Task: estimate the transition-state theory on rev-vdW-DF2//r2SCAN+rVV10 result for the reaction Cl* + aniline → NHPh* + HCl on α-cristobalite SiO2(101) slab terminated with chlorine at 4.9 atoms/nm² (A = 1.63 nm², P = 10 Pa) (remark: this method missed its lab check on sticking probabilities).
Answer: Arrhenius activation energy of the reaction from the adsorbed state (250 °C) 1.09 eV, log10 of the rate constant of the reaction from the adsorbed state in s⁻¹ (250 °C) 0.4, log10 of the reverse rate constant in s⁻¹ (250 °C) 1.9 and log10 of the reaction probability per collision (250 °C) -13.3